r²SCAN+rVV10 predicts that the band of the Hf-O stretch of OH bonded to Hf and Ti (mixed with the Hf-O stretch of O bonded to Hf and Ti; skeletal bend at Ti bonded to three Cl and two O; one mode per cell) at the reacting site after the step Hf-O-H* + TiCl4 → Hf-O-TiCl3* + HCl (earlier: HfCl4 binds at O-H and loses Cl as HCl, then H2O replaces the grafted group's Cl with OH, releasing HCl (three times)) on α-cristobalite SiO2(101) slab bearing 4.9 single silanols (≡Si-OH) per square nanometer of surface (1.6 nm² supercell) (remark: the product may have lower forms) has a mean length of the bonds involved in the stretch of 2.038 angstrom, a bond-projected interatomic force constant in Cartesian coordinates of 12.7 eV/Å² and a share of the assigned vibration in the band of 32 %.

HSE06 predicts that Nb_Al in cubic ordered In0.25Al0.75P (space group P-43m) (ordered phase of the alloy) has a Nb–P nearest-neighbour bond length for charge -1 of 2.48 angstrom and an off-center displacement of Nb (charge state -1) of 0.01 angstrom.

B2GP-PLYP-D3(BJ)//ωB97X-D3(BJ) gives the gas-phase dissociative electron attachment e⁻ + Hf(iPr)(NMe2)3 → Hf(NMe2)3⁻ + iPr (remark: not checked against measurements) a thermochemical onset at 0 K of 2.87 eV.

LAK on r²SCAN geometries gives a Ga atom (bonded to 4 O at 1.81 to 1.88 Å) in amorphous In-Ga-O with In:Ga = 1:2 (quenched sample no. 3, free of defects) (remark: such values missed their lab check; a learned potential made the glass) a ⁷¹Ga C_Q of 11.2 MHz.

HSE06 gives an interstitial O atom near the interface of HfO2 with GaN(0001) (0.3 Å into the GaN from interface 1, the Ga face, (0001), of GaN against HfO2, bonded to 1 Ga + 1 N at charge 0, bonded to 1 Ga + 2 Hf at charge -2) (remark: one site in one model; the defect moves or rebonds away from this site; its depth differs with its charge; this method missed its lab check) a Hubbard U of the defect level, U_eff, with q = -1 as the middle charge state of -1.34 eV.

rev-vdW-DF2//r²SCAN+rVV10 predicts that the reaction CH3* + H* → CH4(g) (recombinative desorption) at two bonded surface atoms (Ga-CH3 and N-H) on otherwise clean GaN(10-10), with one In atom in the nearest like top site that isn't bonded to the site (1.32 nm² cell) (remark: r2SCAN+rVV10 missed its lab check on barriers) has an energy barrier of 2.33 eV and a reverse barrier height with respect to the products in their adsorbed state of 1.05 eV.

PBEsol on HSE06 geometries gives Sc_Hf in ferroelectric orthorhombic HfO2 (charge +1, spin 1, about C1 symmetry, nucleus: Hf with 7 O at 2.02 to 2.25 Å, 2.25 Å from the atom with the most spin) (remark: a lower, rearranged state exists; the electron may be partly the host's own; the isotropic part lacks core polarization) an isotropic hyperfine coupling constant of ¹⁷⁷Hf of -6.31 MHz and an axial part (A∥ − A_iso)/2 of the ¹⁷⁷Hf hyperfine tensor of 0.25 MHz.

r²SCAN+rVV10 gives a shorted capacitor of wurtzite Al0.67Sc0.33N (0001) on Mo(110) and under Ru(0001) (8 cation planes thick, ordered alloy with zigzag chains of the rarer cation, bcc Mo and hcp Ru strained to fit the film, abrupt single-domain model, polarized toward the top interface, at the interface that the polarization points away from) (remark: not checked against measurements) a d_int (last cation plane of the film to first plane of the electrode) of 2.55 angstrom, a buckling of the first electrode layer of 0.29 angstrom, an area-normalized Bader charge of the adjacent half-electrode of 3.36 e/nm², an average Bader charge of the film's outermost N atoms of -2.01 e and a greatest out-of-plane protrusion of the film's N atoms past its interfacial cation layer of 0.86 angstrom.